Task: estimate the transition-state theory on r²SCAN+rVV10 result for the reaction Ru(EtCp)2 → C14H17Ru* + H* (by C-H scission, on the surface's metal atoms; Ru(EtCp)2 = bis(ethylcyclopentadienyl)ruthenium) at a full inhibitor layer of methanesulfonic acid (bound by MeSO3H → CH3SO3* + ½ H2; 5.6 per nm²) on clean TiN(100) (lateral cell area 1.78 nm², under 10 Pa of gas) (remark: not checked against measurements; a surface atom is drawn up, over an unknown barrier; from a constrained structure, not a true saddle; its electronic state is in doubt; the final products' energy is unknown; with estimated vibrations).
Answer: log10 of the site-normalised net rate (s⁻¹) at 150 °C, parallel reactions not considered -71.9, log10 of the site-normalised net rate (s⁻¹) at 250 °C, parallel reactions not considered -58.4 and log10 of the site-normalised net rate (s⁻¹) at 350 °C, parallel reactions not considered -49.1

Task: estimate the r²SCAN+rVV10 result for tetrakis(dimethylamido)hafnium adsorbed on a full inhibitor layer of butyl(dimethylamino)dimethylsilane (bound by SiMe2(nBu)(NMe2) → SiC8H20N* + ½ H2; 1.9 per nm²), less one molecule per cell, on bare Ru(0001) (1.57 nm² cell) (remark: the inhibitors move aside, over an unknown barrier).
Answer: minimum N(molecule)–Ru(surface) distance 2.17 Å, minimum Hf(molecule)–Ru(surface) distance 2.76 Å, h(Hf) of the precursor above the uppermost heavy atom of the unperturbed layer -4.5 Å and net Bader charge of the adsorbed molecule -0.03 e

Q: What does rev-vdW-DF2//r²SCAN+rVV10 give for the reaction [C6H5N]H* + Cu(hfac)2 → [C6H5N]Cu(hfac)* + Hhfac (Cu(hfac)2 = bis(hexafluoroacetylacetonato)copper) at a full inhibitor layer of aniline (bound by aniline → C6H6N* + ½ H2; 5.4 per nm²) on bare Cu(111) surface (supercell area of 1.48 nm²) (remark: not checked against measurements; a lower path may exist; crowded by its periodic images; from a constrained structure, not a true saddle)?
A: The reaction barrier from the adsorbed state is 6.20 eV.

Q: What does transition-state theory on r²SCAN+rVV10 give for the reaction Hf(NEtMe)4 → C12H31HfN4* + H* (by C-H scission; Hf(NEtMe)4 = tetrakis(ethylmethylamido)hafnium) at a full inhibitor layer of aniline (bound by aniline → C6H6N* + ½ H2; 2.7 per nm²) on bare W(110) surface (lateral cell area 1.48 nm², under 10 Pa of gas) (remark: not checked against measurements; with estimated vibrations)?
A: The log10 of the prefactor of the reaction from the adsorbed state in s⁻¹ at 250 °C is 9.4 and the log10 of the rate constant from the adsorbed state in s⁻¹ at 250 °C is 2.4.